DFT results

With r2SCAN on HSE06 geometries, we obtain for Au on Ge's site in rutile GeO2 (P42/mnm) (charge -1, spin 1, about D2h symmetry, nucleus: Ge with 6 O at 1.84 to 1.91 Å, 3.44 Å from the atom with the most spin, mean of 4 alike) (remark: the isotropic part lacks core polarization) an isotropic hyperfine coupling A_iso of the ⁷³Ge nucleus of -0.77 MHz and an anisotropic ⁷³Ge hyperfine coupling constant b (A∥ = a + 2b) of -0.12 MHz.